DFT results

ωB97M-V//ωB97X-D3(BJ) run on gas-phase dissociative ionization e⁻ + In(Me-amd) → In⁺ + Me-amd + 2 e⁻, Me-amd: N,N'-dimethylacetamidinato (remark: not checked against measurements) finished: thermochemical threshold at 0 K = 8.98 eV
CCSD(T)//ωB97X-D3(BJ) run on the gas-phase dissociative ionization e⁻ + SiCl → Si⁺ + Cl + 2 e⁻ (remark: not checked against measurements) finished: thermochemical threshold at 0 K = 12.44 eV
PBE0-D3(BJ)//ωB97X-D3(BJ) run on the gas-phase dissociative electron attachment e⁻ + CF3OCH3 → CF3 + OCH3⁻, parent molecule: methyl trifluoromethyl ether (remark: not checked against measurements) finished: thermochemical threshold at 0 K = 2.83 eV
PBE0-D3(BJ)//ωB97X-D3(BJ) run on the gas-phase ion-pair formation e⁻ + SiHF2Br → SiHFBr⁺ + F⁻ + e⁻ (remark: not checked against measurements) finished: thermochemical threshold at 0 K = 11.29 eV
r2SCAN-D4//ωB97X-D3(BJ) run on gas-phase dissociative ionization e⁻ + TeCl(SMe) → Te(SMe)⁺ + Cl + 2 e⁻ (remark: not checked against measurements; a ground state's spin is unsure) finished: thermochemical threshold at 0 K = 10.72 eV
PBE0-D3(BJ)//ωB97X-D3(BJ) run on gas-phase DI channel e⁻ + CF3CH=CF2 → 2e⁻ + CF3CHCF + F⁺, parent molecule: 1,1,3,3,3-pentafluoropropene finished: thermochemical threshold at 0 K = 22.83 eV
PBE0-D3(BJ)//ωB97X-D3(BJ) run on the gas-phase dissociative electron attachment e⁻ + Mo(EtCp)(CO)2(NO) → Mo(EtCp)(CO)2⁻ + NO (remark: not checked against measurements) finished: thermochemical threshold at 0 K = 1.88 eV
PBE0-D3(BJ)//ωB97X-D3(BJ) run on dissociative ionization of gaseous MoH3 by electron impact to give rearranged MoH2⁺, neutral H and 2 outgoing electrons (remark: not checked against measurements) finished: thermochemical threshold at 0 K = 9.45 eV